According to r²SCAN-D4/SMD//B3LYP-D4, the aqueous cleavage of the Sn-O bond of Sn(CH3)(OH)2-OSn(OH)2CH3 (a cluster model of a tin-oxo resist) by HF2⁻ with NH4⁺ (3 further explicit waters, etchant at 1 mol/L, its parts already together, a path on which the metal first binds the new group) (remark: this method missed its lab check; the change with temperature is unreliable; the metal has fewer neighbors than in many solids, so may react far more easily than its film; the metal may hold too few waters; ωB97M-V's barriers on metals are below measured ones; forms with a further bridge, which can be much lower, were left out) has a decadic logarithm of the Eyring–Polanyi rate per bond in s⁻¹ at 80 °C with the pre-formed etchant complex at 1 mol dm⁻³ of 7.5.
At the ωB97M-V/C-PCM//B3LYP-D4 level, the oxidation of the Ge-Si bond in the SiGe cluster model Ge(SiH3)(OH)F-SiH3 by aqueous peracetic acid (3 further explicit waters, etchant at 1 mol/L, multistep oxidation) (remark: this method missed its lab check; the change with temperature is unreliable; ωB97M-V's barriers for Ge and SiGe are far above those from measured etch rates) shows a log10(k_Eyring/s⁻¹) per bond at 80 °C with 1 mol/L etchant of -0.4.
At the r²SCAN-D4/SMD//B3LYP-D4 level, Si–O bond cleavage in Si(OSiH3)(OH)F-OSiH3 (a cluster model of SiO2) by H3PO4 together with H3O⁺ in aqueous solution (3 further explicit waters, etchant at 1 mol/L, its parts already together, associative path) (remark: this method missed its lab check; the change with temperature is unreliable) shows a decadic logarithm of the Eyring–Polanyi rate per bond in s⁻¹ at 80 °C with the pre-formed etchant complex at 1 mol dm⁻³ of 1.2 and a decadic logarithm of the Eyring–Polanyi rate per bond in s⁻¹ at 160 °C with the pre-formed etchant complex at 1 mol dm⁻³ of 1.3.
At the PBE0-D3(BJ)/SMD//B3LYP-D4 level, the oxidative attack of H2O2 on the Ga–P bond of the Ga(OH)2(H2O)–PH2 cluster model of GaP in water (3 further explicit waters, etchant at 1 mol/L, multistep oxidation) (remark: this method missed its lab check; the metal has fewer neighbors than in many solids, so may react far more easily than its film; the metal may hold too few waters; ωB97M-V's barriers on metals are below measured ones) shows a log10(k_Eyring/s⁻¹) per bond at 25 °C with 1 mol/L etchant of -4.2.
According to r²SCAN-D4/SMD//B3LYP-D4, peracetic acid oxidation of the Ge–Ge bond of the Ge model cluster Ge(OH)2F–GeH3 in water (3 further explicit waters, etchant at 1 mol/L, multistep oxidation) (remark: this method missed its lab check; the change with temperature is unreliable; ωB97M-V's barriers for Ge and SiGe are far above those from measured etch rates) has a log10(k_Eyring/s⁻¹) per bond at 80 °C with 1 mol/L etchant of 3.7.
At the LC-ωPBE-D3(BJ)/SMD//B3LYP-D4 level, the aqueous oxidation of the Si-H bond of SiH2(CH3)-H (a cluster model of hydrogen-rich SiC or SiCO) by HO2⁻ (3 further explicit waters, etchant at 1 mol/L, multistep oxidation) (remark: this method missed its lab check; the change with temperature is unreliable) shows a log10(k_Eyring/s⁻¹) per bond at 80 °C with 1 mol/L etchant of -4.5.
At the r²SCAN-D4/SMD//B3LYP-D4 level, the hydrolytic cleavage of Si(OSiH3)(CH3)2-OSiH3 (model cluster for low-k SiOCH) at its Si–O bond with the aid of NH3 in aqueous medium (3 further explicit waters, etchant at 1 mol/L, associative path) (remark: this method missed its lab check; the change with temperature is unreliable) shows a log10(k_Eyring/s⁻¹) per bond at 80 °C with 1 mol/L etchant of -0.9.
At the ωB97M-V/C-PCM//B3LYP-D4 level, the cleavage of the W–O bond by aqueous F⁻ in the WO2(OH)-OWO2OH cluster model of WO3 (3 further explicit waters, etchant at 1 mol/L, a path on which the metal first binds the new group) (remark: this method missed its lab check; the change with temperature is unreliable; rough, as its top isn't a saddle; the metal has fewer neighbors than in many solids, so may react far more easily than its film; the metal may hold too few waters; ωB97M-V's barriers on metals are below measured ones; forms with a further bridge, which can be much lower, were left out) shows a log10(k_Eyring/s⁻¹) per bond at 80 °C with 1 mol/L etchant of 8.9.